DFT results

Crystal & System & Method & Remark & Areal density of contacts between aluminum in the film and tungsten in the electrode [per nm²] & Minimum distance between Al in the film and W in the electrode [Å] & avg. contact length, film Al to electrode W [Å] & Areal density of contacts between scandium in the film and tungsten in the electrode [per nm²] & Minimum distance between Sc in the film and W in the electrode [Å] & avg. contact length, film Sc to electrode W [Å] \\
\hline
wurtzite-phase Al0.86Sc0.14N(0001) film with top and bottom WSi2(110) electrodes shorted together & 8 cation planes thick, ordered alloy with zigzag chains of the rarer cation, tetragonal WSi2 strained to fit the film, abrupt single-domain model, at the interface that the polarization points away from & r2SCAN+rVV10 & not checked against measurements; the electrode is strained by up to 7.7%; an electrode reconstructed & 4.9 & 3.10 & 3.13 & 4.9 & 3.44 & 3.52 \\